crystal  case  functional  remark  result
Si0.5Ge0.5(100)-p(2×2) (clean, buckled dimers)  recoil ejection of Ge from the surface, kick 50° from the outward normal at a random open azimuth to the Ge atom, which has 2 Ge-Ge and 1 Ge-Si bonds to the surface and is outermost, 1.22 nm² cell at 0 K  PBEsol on r2SCAN geometries  not checked against measurements  frozen-atom removal energy (to take neutral Ge far away with every atom frozen) 5.57 eV
Br/Si(100)-(2×1) (two Br per dimer, one on each atom)  recoil ejection of Br from the surface, kick along the outward normal to the Br atom, which has 1 Br-Si bond to the surface and is outermost, 1.18 nm² cell at 0 K  PBEsol on r2SCAN geometries  the same calculation in r2SCAN missed its lab check on differences between elements' cohesive energies  frozen-atom removal energy (to take neutral Br far away with every atom frozen) 3.74 eV
α-cristobalite SiO2(101) with 4.9 Si-H per nm²  recoil ejection of H from the surface, kick along the outward normal to the H atom, which has 1 H-Si bond to the surface and is outermost, 1.63 nm² cell at 0 K  RPBE on r2SCAN geometries  not checked against measurements  frozen-atom removal energy (to take neutral H far away with every atom frozen) 4.12 eV
clean Cu(111) + 1.5 Br/nm²  recoil ejection of CuBr from the surface, kick along the outward normal to the group CuBr as a whole with ligands that it shared with its neighbours, which has 9 Cu-Cu and 2 Br-Cu bonds to the surface and whose Cu lies 2.02 Å below the highest atom, 0.66 nm² cell at 0 K  PBEsol on r2SCAN geometries  the same calculation in r2SCAN missed its lab check on differences between elements' cohesive energies  frozen-atom removal energy (to take neutral CuBr far away with every atom frozen) 5.12 eV
β-Si3N4(0001) with 6.0 Si-H and 6.0 NH per nm²  recoil ejection of H from the surface, kick along the outward normal to the H atom, which has 1 H-Si bond to the surface and is outermost, 1.50 nm² cell at 0 K  RPBE on r2SCAN geometries  not checked against measurements  frozen-atom removal energy (to take neutral H far away with every atom frozen) 3.89 eV
initially bare TiN(100), then modified (N replaced by 3 Cl: 2.8 per nm²)  recoil ejection of Cl from the surface, kick along the outward normal to the Cl atom, which has 2 Cl-Ti bonds to the surface and is outermost, 0.71 nm² cell at 0 K  r2SCAN+rVV10 on r2SCAN geometries  not checked against measurements  frozen-atom removal energy (to take neutral Cl far away with every atom frozen) 5.11 eV
bare α-Al2O3(0001)  recoil ejection of Al from the surface, kick 25° from the outward normal at a random open azimuth to the Al atom, which has 3 Al-O bonds to the surface and is outermost, 1.37 nm² cell at 0 K  RPBE on r2SCAN geometries  not checked against measurements  frozen-atom removal energy (to take neutral Al far away with every atom frozen) 13.05 eV
hydroxylated monoclinic HfO2(001), with 7.6 bridging OH per nm²  recoil ejection of OH from the surface, kick along the outward normal to the group OH as a whole, which has 2 O-Hf bonds to the surface and whose O lies 0.51 Å below the highest atom, 1.06 nm² cell at 0 K  r2SCAN  not checked against measurements  frozen-atom removal energy (to take neutral OH far away with every atom frozen) 6.11 eV